Computed values

With rSCAN, we obtain for WHfS2Te2 (P-3m1) a DOS within ~0.4 eV of E_F of 0.457 states/eV per atom.

With PBEsol, we obtain for LaCu7O12 (Im-3) a DOS within ~0.4 eV of E_F of 0.472 states/eV per atom.

With LDA, we obtain for Zr2Sn3Se10 (C2/m) (-0.8% uniaxial strain along [010]) a DOS within ~0.4 eV of E_F of 0.172 states/eV per atom, a strain energy of 0.519 meV/atom and a stress along the uniaxial loading direction (positive for tension) of -0.851 GPa.

With r2SCAN, we obtain for AlB2-type manganese diboride (+2.25% shear strain between [1-100] and [0001]) a DOS within ~0.4 eV of E_F of 0.144 states/eV per atom, a strain energy of 1.582 meV/atom and a shear stress σ_s of 2.841 GPa.